| Formula | Symmetry | Functional | Remark | Energy of mixing from CaBiSe2Br and CaBiTe2Br in the C2/m structure [meV/atom] |
|---|---|---|---|---|
| Ca2Bi2Te3SeBr2 | Cm, No. 8 | r2SCAN+D3(BJ) | doubtful: it includes the strain energy of another functional's geometry | 1.624 |